{"formula": "amorphous mixed oxide of indium, gallium and zinc in the atomic proportions 5:1:6", "case": "Zn atom (bonded to 4 O; 3.58 Å from the defect) at an O vacancy holding one H (charge +1; as H on metal; the missing O was bonded to 1 In, 1 Ga and 1 Zn; nearest metals Ga at 1.8 Å, In at 2.0 Å, Zn at 2.8 Å, In at 3.4 Å and Zn at 3.7 Å)", "xc": "DFT-r2SCAN", "remark": "not checked against measurements; a learned potential made the glass; without the cell's charged background, about 0.2 eV higher per unit of positive charge; with the core hole its sign may differ", "initial-state Zn 1s binding energy relative to the average for zinc in the defect-free film [eV]": 0.21, "initial-state ΔBE(Zn 1s) vs. the same atom without the defect [eV]": 0.02}
{"formula": "vacuum-separated Hf0.5Zr0.5O2 (001) slab containing 6 cation planes and constructed from the antipolar orthorhombic structure (space group Pbca)", "case": "2 H2O adsorbed on each side of the slab per 53 Å² cell, Hf and Zr on alternating planes, indexed to a 10.0 × 5.2 × 5.1 Å bulk cell", "xc": "one-shot HSE06 on r²SCAN+rVV10 orbitals and geometries", "remark": "not checked against measurements; sensitive to the arrangement of H", "Δ(E_vac − E_VBM) relative to the bare film (bulk VBM, mean of the two faces) [eV]": -0.85}
{"formula": "Ti–Zr pair (neutral atoms, isolated)", "case": "most stable electronic state found, E = 0 for the dissociated atoms", "xc": "scalar-relativistic MP2", "remark": "not checked against measurements; less sure, as one determinant describes the pair poorly; far from CCSD(T), as second order isn't enough", "pair potential V(r) at r = 1.6 Å [eV]": 0.885, "pair potential V(r) at r = 2 Å [eV]": -4.328}
{"formula": "IGZO (InGaZnO4)", "sg": "P2/m", "case": "complex of a Zn monovacancy and the H interstitial, Ga and Zn ordered in rows, charge 0, spin 1/2, about C1 symmetry, nucleus: O with 1 Ga at 1.89 Å and 1 Zn at 2.00 Å, with the most spin", "xc": "PBEsol on HSE06 geometries", "remark": "this charge is never the stable one", "¹⁷O A_iso [MHz]": -21.7, "electron–nuclear dipolar coupling constant T for ¹⁷O (A∥ = A_iso + 2T) [MHz]": -84.7, "¹⁷O C_Q [MHz]": -8.06, "local spin population from Voronoi analysis [electrons]": 0.579}
{"formula": "substitutional Ru at a top-layer Si site of the Si-terminated NbSi2(10-12) surface", "case": "Ru displaced from the lattice site after relaxation", "xc": "rev-vdW-DF2", "remark": "this method missed its lab check on pure metals", "substitutional formation energy E_form (Ru supplied by solid ruthenium, Si removed to solid silicon) [eV]": 1.91, "segregation energy relative to the equivalent site 4.1 Å below the surface (negative if this site is favored) [eV]": 0.04}
{"formula": "c-indium oxide", "case": "B incorporated on the In sublattice, B displaced from the C2 In site (B_i–V_In-like), q = 0", "xc": "HSE06 (partly with r²SCAN force constants) + T-matrix and Boltzmann transport", "remark": "the same calculation in r2SCAN missed its lab check; rough, as it's largely extrapolated to long waves", "κ_lat(300 K) at a defect concentration of 1×10²¹ cm⁻³ [W/(m·K)]": 4.35}
{"formula": "o-hafnium oxide", "sg": "Pca21", "case": "O monovacancy, charge +1, spin 1/2, on the O site with 3 Hf at a mean 2.10 Å, about C1 symmetry, nucleus: O with 3 Hf at 2.05 to 2.14 Å, 3.24 Å from the atom with the most spin, mean of 2 alike", "xc": "DFT-HSE06", "remark": "the electron may be partly the host's own", "spin-up minus spin-down p occupation in the atom's PAW sphere [electrons]": 0.016}
{"formula": "grain boundary diffusion of S along the Σ5 (210)[001] symmetric tilt grain boundary in fcc Cu", "xc": "DFT-PBEsol", "remark": "the same calculation in r2SCAN missed its lab check", "sum of migration energy along [001] and any defect formation energy [eV]": 0.81, "sum of migration energy along [1-20] and any defect formation energy [eV]": 1.26, "activation energy in the easiest direction minus the bulk value [eV]": -0.80, "effective boundary activation energy with segregation, Q_gb + E_seg, minus the bulk activation energy (lowest-Q direction) [eV]": -1.87}
{"formula": "aqueous cleavage of the Si-Si bond of SiH2(OH)-SiH2PH2 (a cluster model of phosphorus-doped silicon) by F⁻", "case": "3 additional explicit water molecules, 1 M etchant, associative mechanism", "xc": "LC-ωPBE-D3(BJ)/SMD//B3LYP-D4", "remark": "this method missed its lab check", "Gibbs energy of activation at 25 °C taken as the largest increase from the reactants or any preceding minimum [kJ/mol]": 70.3, "log10 of the reaction rate per bond in 1/s from the Eyring equation at 25 °C with 1 M etchant": 0.5}
{"formula": "an O vacancy near the interface of amorphous Al2O3 on amorphous InGa3Zn2O8", "case": "5.2 Å into the amorphous Al2O3 from interface 1, total charge +2, reaction: H in the O vacancy + H on a nearby anion → the vacancy + H2", "xc": "DFT-HSE06", "remark": "one path at one site in one model; the H2 is bound to the site; the reactants have a lower arrangement; the products have a lower arrangement; not checked against measurements", "energy change of the reaction (products minus reactants) [eV]": 1.05}
{"formula": "diamond cubic silicon", "case": "complex of a substitutional Au atom and the F interstitial, charge +1, spin 1/2, about Cs symmetry, nucleus: Au with 6 Si at 2.44 to 2.91 Å and 1 F at 2.57 Å, part of the defect, 2.46 Å from the atom with the most spin", "xc": "PBEsol on HSE06 geometries", "local spin population from Voronoi analysis [electrons]": 0.099}
{"formula": "Si-Ge bond oxidation in an aqueous medium with HO2⁻ as the oxidant (SiGe represented by a SiHF2-GeH3 cluster)", "case": "extra explicit H2O: 3, etchant: 1 mol/L, reaction type: multistep oxidation", "xc": "r²SCAN-D4/SMD//B3LYP-D4", "remark": "this method missed its lab check; the change with temperature is unreliable; ωB97M-V's barriers for Ge and SiGe are far above those from measured etch rates", "log10 of the reaction rate per bond in 1/s from the Eyring equation at 80 °C with 1 M etchant": 8.2}